Simulation summary

single Si vacancy in the near-interface region of Si2N2O on (001)-oriented Si, 5.0 Å into the Si from interface 2, at a site bonded to 4 Si
functional: r2SCAN
remark: one site in one model; a nearby site is lower; a lower state of another sort isn't counted; the same calculation in HSE06 missed its lab check
Fermi energy relative to the Si VBM at which charge states 0 and -1 are equally stable: 0.63 eV

interstitial Si near the interface of HfO2/SiO2 on Si(001), 2.2 Å into the amorphous SiO2 from interface 2, the first interface of SiO2 with HfO2, bonded to 4 O at charge +2, bonded to 2 O at charge 0
functional: HISS
remark: one site in one model; a metastable level in HSE06; includes a wider rearrangement of the stack; the defect moves or rebonds away from this site; its depth differs with its charge; the same calculation in HSE06 missed its lab check
Fermi energy relative to the Si VBM at which charge states +1 and 0 are equally stable: 0.68 eV

interstitial Si near the interface of Si4O5N2 on Si(001), 1.6 Å into the Si from interface 1, bonded to 5 Si at charge +2, bonded to 4 Si at charge -1
functional: r2SCAN
remark: one site in one model; one charge is only metastable; the defect moves or rebonds away from this site; its depth differs with its charge; the same calculation in HSE06 missed its lab check
Fermi energy relative to the Si VBM at which charge states +2 and +1 are equally stable: -0.18 eV

H interstitial near the Si3N4–Si(111) interface, z = 0.6 Å into a-Si3N4 (z = 0 at interface 1), nearest bonded atoms 1 N at q = +1 and 1 Si at q = -1
functional: HISS
remark: one site in one model; a metastable level in HSE06; its rebonding leaves an atom further out short of a bond; the same calculation in HSE06 missed its lab check
Fermi energy relative to the Si VBM at which charge states 0 and -1 are equally stable: 0.42 eV

O interstitial near the HfO2–Si(001) interface, 0.9 Å into the amorphous HfO2 from interface 2, the lower (001) face of Si against HfO2, bonded to 1 Hf + 1 Si at charge 0, bonded to 1 Hf + 1 Si at charge -2
functional: HSE06
remark: one site in one model; a metastable level; its rebonding leaves an atom further out short of a bond; this method missed its lab check
Fermi energy relative to the Si VBM at which charge states -1 and -2 are equally stable: 0.17 eV
depth of the (-1/-2) transition level below the Si conduction band edge: 0.95 eV
(-1/-2) charge transition level above the VBM of amorphous HfO2: 3.01 eV
E_CBM(a-HfO2) − ε(-1/-2): 2.54 eV

Cu interstitial near the SiO2/Si(001) interface (model 2), 2.7 Å into the Si from interface 1, bonded to 1 O + 6 Si at charge +1, bonded to 1 O + 1 Si at charge -1
functional: HSE06
remark: one site in one model; a metastable level
Fermi energy relative to the Si VBM at which charge states +1 and 0 are equally stable: 1.11 eV
depth of the (+1/0) transition level below the Si conduction band edge: 0.02 eV
(+1/0) charge transition level above the VBM of amorphous SiO2: 4.87 eV
E_CBM(a-SiO2) − ε(+1/0): 2.61 eV

interstitial H near the interfaces of the ZrO2/SiO2 stack on Si(001), interface 2 (first one between SiO2 and ZrO2), 0.4 Å into a-ZrO2, bonded to 1 O (charge +1) or 2 Zr (charge -1)
functional: TASK
remark: one site in one model; one charge is only metastable; the H stays a proton, with its electrons on the stack's own atoms; its depth differs with its charge; the same calculation in HSE06 missed its lab check
Fermi energy relative to the Si VBM at which charge states 0 and -1 are equally stable: -1.03 eV